First-principles data

PtPdY3La2 in No. 2 / PET-OMat-S (machine-learned potential) / mean atomic volume 28.5 Å3/atom